Computed values

* Fm-3m MgO(100) on F-43m YNiSb(110), fit 3: r2SCAN+rVV10 with HSE06 band edges valence offset (film less substrate) -3.64 eV, conduction offset (film less substrate) 2.65 eV
* olivine-type BeAl$_2$O$_4$ (101) on hexagonal MoSe$_2$ (0001): r2SCAN+rVV10 with HSE06 band edges valence offset (film less substrate) -2.53 eV, conduction offset (film less substrate) 4.47 eV
* cubic ZrOS (110) deposited on tetragonal SnO$_2$ (100): r2SCAN+rVV10 work of separation 1.51 J/m², shortest distance across 2.03 Å, interface dipole -0.269 eV
* Na/Ge (110) Schottky contact: DFT-r2SCAN interface energy 0.0543 J/m²
* PtSTe on SnSe2: r2SCAN+rVV10 (remark: unreliable, as it has next to no gap) binding energy 13.9 meV/Å², spacing 3.66 Å, interface dipole -0.282 eV
* cubic Cu$_3$NbSe$_4$ (110) on tetragonal CuInSe$_2$ (110): r2SCAN+rVV10 with HSE06 band edges valence offset (film less substrate) 0.0539 eV, conduction offset (film less substrate) 1.46 eV
* I41/amd Sn(100) on F-43m AlSb(110): r2SCAN+rVV10 shortest distance across 2.74 Å, interface dipole -0.662 eV
* cubic CaS (100) deposited on tetragonal K$_2$HgO$_2$ (001): r2SCAN+rVV10 work of separation 0.546 J/m², shortest distance across 2.88 Å, interface dipole 2.84 eV
* L12 NbRh$_3$ (110) deposited on bcc W (110): r2SCAN+rVV10 work of separation 5.17 J/m², shortest distance across 2.50 Å, contact potential -0.654 eV
* tetragonal Co$_8$Fe in I4/mmm: DFT-r2SCAN net moment 1.94 μB per atom
* cubic TiN (100) deposited on tetragonal AcOCl (001): r2SCAN+rVV10 (remark: this method failed a lab check: work of separation) work of separation 0.499 J/m²
* bcc Na (110) deposited on Td-TaIrTe$_4$ (001): r2SCAN+rVV10 work of separation 0.729 J/m², shortest distance across 3.10 Å, contact potential -1.59 eV
* CaMg5Sb4 in P-3m1, temperature: 1000, phases: crystal: DFT-r2SCAN volume of the crystal at 1000 K, by ab initio dynamics 29.20 Å³ per atom
* Cr (110)/Ti-terminated tetragonal perovskite-structured PbTiO$_3$ (100) interface: r2SCAN+rVV10 (remark: this method failed a lab check: a work of adhesion's change between two substrates) work of separation 1.91 J/m², work of adhesion (at most twice the metal's surface energy) 1.91 J/m², contact angle 113 degrees
* BiITe/GeBi$_2$Te$_4$ vdW heterojunction: HSE06 with r2SCAN's spin-orbit shift calculated upper sheet's gap 1.17 eV
* cubic KCl (100) deposited on anti-Ruddlesden-Popper Ca$_4$P$_2$O (001): r2SCAN+rVV10 work of separation 0.794 J/m², shortest distance across 2.80 Å, interface dipole -0.976 eV